First-principles data

tetragonal ordered GaP0.8As0.2 (I-4, #82), Sb_{As} defect, 1/4 substitution by PBE+D3 (remark: doubtful: it includes the strain energy of another functional's geometry) => substitution energy 0.6 eV